DFT results

PBE+D3(BJ) run on Mg2ZnCl6 in C2/m, two-dimensional (2D) nanosheet, number of layers: 1 finished: ionisation energy = 8.04 eV
PBEsol run on clinopyroxene MgGeO3 (001) in C2/c, 5.1 Å thick finished: ionisation energy = 6.39 eV
r2SCAN run on ordered In0.5Ga0.5Se in P3m1, two-dimensional (2D) nanosheet, number of layers: 1 (remark: doubtful) finished: ionisation energy = 6.12 eV
PBEsol+D3(BJ) run on K4ZnAs2 (11-20) in R-3m, 14.2 Å thick finished: ionisation energy = 2.32 eV
r2SCAN run on Pb4S2SeTe (100) in C2/m, 14.1 Å thick finished: ionisation energy = 5.54 eV
PBEsol+D3(BJ) run on CuPt-ordered In0.5Al0.5P (11-20) in R3m, 8.1 Å thick finished: ionisation energy = 5.44 eV
PBE run on zinc-blende InSb (110), 9.4 Å thick finished: ionisation energy = 4.58 eV; vs expt.: ionisation energy 4.77 eV (single crystal, (110) face, 300 K, p-type, 5e14 cm-3, photoelectric emission)
PBEsol run on IrSbTe in Pca21, (100) surface, 9.6 Å film finished: ionisation energy = 4.75 eV
PBE run on HfSSe in P3m1, two-dimensional (2D) nanosheet, number of layers: 1 finished: ionisation energy = 5.80 eV
PBE+D3(BJ) run on rutile-type SiO2 (110), 5.9 Å thick finished: ionisation energy = 8.26 eV; vs expt.: SiO2 (amorphous): ionisation energy 9.4 eV
rev-vdW-DF2 run on SnGeS2Se2, two-dimensional (2D) nanosheet (remark: doubtful) finished: ionisation energy = 6.26 eV
LDA run on LiBiCl4 in C2/m, two-dimensional (2D) nanosheet, number of layers: 1 finished: ionisation energy = 7.55 eV
PBEsol run on ordered In0.8Al0.2Sb (11-20) in R3m, 6.8 Å thick finished: ionisation energy = 4.68 eV
HSE06 run on ordered In0.5Al0.5N, (11-20) surface slab, ~8 Å thick, indexed on the ordered crystal's axes finished: ionisation energy = 5.99 eV
r²SCAN+D3(BJ)-ATM run on GeSnO4 in P21/c, (001) surface, 7.7 Å film finished: ionisation energy = 7.60 eV
r2SCAN run on HgMg3S2Se2 (11-20) in P3m1, 4.1 Å thick finished: ionisation energy = 6.31 eV